Computed values

- CsO6TaW [Imma]: PBE net moment 0.00 μB per atom
- InMgTb [P-62m]: PBE (remark: 4f moments left out) net moment 0.00 μB per atom
- AlCrCl6 [R3]: r2SCAN+U (remark: the magnetic order is undecided) net moment 0.38 μB per atom
- Mn2RhSe4 [Imma]: r2SCAN+rVV10 net moment 0.00 μB per atom